DFT results

W-O bond breaking by H₃PO₄(aq) in WO₃ modeled as a WO₂(OH)-OWO₂OH cluster, 2 extra explicit H2O, [etchant] = 1 M, incoming ligand coordinates to the metal first
functional: LC-ωPBE-D3(BJ)/SMD//B3LYP-D4
remark: this method missed its lab check; the change with temperature is unreliable; the metal has fewer neighbors than in many solids, so may react far more easily than its film; the metal may hold too few waters; ωB97M-V's barriers on metals are below measured ones; forms with a further bridge, which can be much lower, were left out
log10 of the pseudo-first-order Eyring rate constant per bond in s⁻¹ at 80 °C and 1 mol/L etchant: 7.4
log10 of the pseudo-first-order Eyring rate constant per bond in s⁻¹ at 160 °C and 1 mol/L etchant: 8.3

the gas-phase ligand exchange SiH(N(CH3)2)3 + AlCl3 → SiCl(N(CH3)2)3 + AlHCl2
functional: PW6B95-D3(BJ)//ωB97X-D3(BJ)
remark: not checked against measurements
enthalpy of reaction at 298 K: 25.2 kJ mol⁻¹

amorphous oxide with a metal composition of In:Ga:Zn = 3:2:1, O atom (bonded to 3 In at 2.08 to 2.16 Å), no defects, quench #3
functional: HSE06 on r2SCAN geometries
remark: such values missed their lab check; a learned potential made the glass
¹⁷O quadrupolar coupling constant C_Q: 5.18 MHz

amorphous oxide of Ga and Zn in the atomic ratio 1:1, Ga atom (bonded to 5 O at 1.89 to 2.07 Å), no defects, quench #8
functional: HSE06 on r2SCAN geometries
remark: such values missed their lab check; a learned potential made the glass
C_Q(⁷¹Ga): 7.6 MHz

amorphous TiO2, reaction Ti-O + HBr → Ti-Br + H-O of one molecule with one Ti-O bond, at one 1.92 Å bond picked for a low transition state, with the attacked Ti bonded to 5 O, and the leaving O to 3 Ti at angles of 101° and 131° to the bond
functional: r2SCAN+rVV10
remark: a learned potential made the glass; other bonds change too; the molecule falls apart with no barrier; the attacked bond doesn't fully break
zero-point energy correction to the reaction energy (relative to the free gas and the empty glass): 0.16 eV

HF₂⁻-induced splitting of SiH₂(GeH₃)-GeH₃ (SiGe model cluster) at its Si–Ge bond under aqueous conditions, 1 further explicit water, etchant at 1 mol/L, associative path
functional: B3LYP-D4/C-PCM
remark: this method missed its lab check; a lower path may exist; with so few waters the barrier may be far off; ωB97M-V's barriers for Ge and SiGe are far above those from measured etch rates
Gibbs free energy at 25 °C of the upper point relative to the lower point (points taken from the ωB97M-V barrier): 108.2 kJ mol⁻¹

zincblende Si₀.₅Ge₀.₅, Zn at the Si position, atomically ordered alloy, net magnetization 2 μB/cell (q = 0), 1 μB/cell (q = -1)
functional: DD-r2SCAN
remark: the spin is unsure; depends on the cell's size; such values missed their lab check
free-to-bound emission linewidth at 0 K (electron capture in charge state 0): 0.06 eV
FWHM at 0 K of the luminescence from hole capture by a centre of charge -1: 0.05 eV

hexagonal La₂O₃, clean (0001) surface, ordered monolayer of C6H6O (R-OH → RO* + H*, R = phenyl, H* on a surface anion)
functional: optB88-vdW on rev-vdW-DF2 geometries
remark: not checked against measurements; a small difference, which magnifies errors; at one density or more, includes a rearrangement of the surface
differential reaction energy per molecule from 2.99 to 3.74 molecules/nm² (negative = favorable): -2.5 eV
differential reaction energy per molecule from 3.74 to 4.99 molecules/nm² (negative = favorable): -1.5 eV

hydroxylated β-Ga₂O₃(010) surface with 5.8 terminal and 5.8 bridging OH groups per nm², surface Ga atom (bonded to 4 O, and to O of the adsorbate; 1.9 Å below the adsorbate-free surface's top heavy atom) beside reacted atomic O (turned into HO2 (with OH from the slab, on Ga)), adsorbate coverage of 0.73 per nm²
functional: HSE06 ΔSCF on r2SCAN+rVV10 geometries
remark: its lab check passed, but had no case like this; its calibration, in a metal, may not carry over; other products may be lower
Ga 2p3/2 BE (vs. E_vac of the adsorbate-free surface, one-point calibration to experiment): 1122.77 eV

4H-SiC, F at the C position adjacent to Ga at the Si position, 4H polytype, charge +1, spin 1/2, on the hexagonal site of Si and the quasi-cubic site of C, about C1 symmetry, nucleus: F with 2 Si at 1.87 to 1.88 Å, part of the defect, 2.57 Å from the atom with the most spin
functional: DD-PBE0 on HSE06 geometries
remark: this charge is never the stable one
a_iso(¹⁹F): 1683 MHz
anisotropic ¹⁹F hyperfine constant b (A∥ = a + 2b): 57.9 MHz
Voronoi spin population of the atom: 0.118 electrons

CoCp(CO)2 adsorbed on bare InP(110), molecular adsorbate, areal density 0.68 nm⁻²
functional: rev-vdW-DF2//r2SCAN+rVV10
remark: the same calculation in r2SCAN+rVV10 missed its lab check
binding energy to the surface (negative if bound): -0.79 eV

Ta(CH₃)₃Cl₂* → Ta(CH₃)₃Cl* + Cl* on H-precovered, Al-terminated Al₃Ta(110) (17.2 H/nm²), surface cell area 1.4 nm²
functional: harmonic transition-state theory on RPBE//rev-vdW-DF2
remark: the surface itself rearranges; the layer rearranges into a higher form than its reference, and a lower one may exist; the barrier may be too high, as the path starts above the reactants' lowest state; the search may have missed a lower arrangement of the layer; may include a further rebuilding of the surface; may be too fast, as any rise to the separated fragments isn't counted; the reactant is unbound in this method, so this means little
log₁₀ of the forward rate constant k_f (s⁻¹) at 200 °C: 3.2
log₁₀ of the forward rate constant k_f (s⁻¹) at 300 °C: 4.9
log₁₀ of the forward rate constant k_f (s⁻¹) at 400 °C: 6.2

I-transfer step SiI₃OC(CH₃)(CHC(CH₃)(O))* → SiI₂OC(CH₃)(CHC(CH₃)(O))* + I* on the Ni/Si-terminated NiSi(010) surface (axes b < a < c)
functional: r2SCAN+rVV10//rev-vdW-DF2
remark: the same calculation in rev-vdW-DF2 missed its lab check; a lower, chelated state may have been missed; the barrier may be too low, as DFT didn't follow the whole path; it probably has a faster way to split
activation energy (E_a) relative to the adsorbed reactant state: 0.36 eV

N₂H₄ on CH₂CHCH₂-precovered Ir(211) (1.8 CH₂CHCH₂/nm²), surface cell area 1.09 nm²
functional: optB88-vdW//rev-vdW-DF2
remark: the same calculation in rev-vdW-DF2 missed its lab check on clean surfaces
ΔE_ads (negative for stable adsorption): -1.53 eV
change in adsorption energy relative to the clean surface (positive = weaker binding): 0.49 eV

an N vacancy near the interface of Si3N4 on Si(001), 2.1 Å into the amorphous Si3N4 from interface 1
functional: DFT-HSE06
remark: one site in one model; one charge is only metastable; this method missed its lab check
ε(0/-1) − E_VBM, Si: 1.36 eV

c-Ge (Fd-3m) at a substitutional V doping level of 3.4×10²⁰ cm⁻³ (atomic fraction 0.781%), neutral dopants in a periodic supercell, undoped r2SCAN lattice parameters, without SOC, CBM taken at L
functional: DFT-r2SCAN
remark: not checked against measurements
energy of the zone-centre electron valley measured from the conduction-band edge, without doping: -0.062 eV
change with doping in the energy of the zone-centre valley relative to the conduction band edge: 0.004 eV
undoped-host conduction valley offset from the CBM at 0.81 along Γ→X: 0.346 eV